Calculated properties

Cu4Zn2Si2Se7S in Pm
functional: TM
remark: doubtful: it includes the strain energy of another functional's geometry
enthalpy of mixing ΔH$_{mix}$ from the Pmn21 end members Cu$_{2}$ZnSiS$_{4}$ and Cu$_{2}$ZnSiSe$_{4}$: 0.289 meV per atom